Calculated properties

formula; symmetry; system; theory; mean distance to the nearest neighbour [Å]; distance between the film's outermost nuclei [Å]; shortest distance between two atoms [Å]
Pt5NiGe3Si; Amm2; (010) surface, 5.2 Å film; PBEsol; 2.409; 3.437; 2.272
TiAl4; R-3m; (11-20) surface, 7.3 Å film; PBE; 2.748; 5.605; 2.734
chalcopyrite BeSiAs2 (1 1 0); -; 7.5 Å thick layer; r2SCAN; 2.252; 6.165; 2.193
Nb2VN3 (1 0 0); Pmn21, #31; 7.3 Å thick layer; PBE; 2.069; 5.768; 1.940